RbLuO2(11-20) slab (P63/mmc), 5.1-Å-thick slab
functional: r2SCAN+D3(BJ)
ionization potential: 2.98 eV

AsP, sheet
functional: vdW-DF3-opt2
remark: doubtful
ionization potential: 6.32 eV

Pd5Cu2Sb(100) slab (I4/mmm), 8.1-Å-thick slab
functional: HSE06
remark: doubtful: it includes the strain energy of another functional's geometry
surface energy: 1.33 J/m²

SiSe2 (P-4m2), two-dimensional (2D) nanosheet, 2-layer-thick film
functional: rSCAN
hole mass (harmonic mean over directions): 0.521 m_e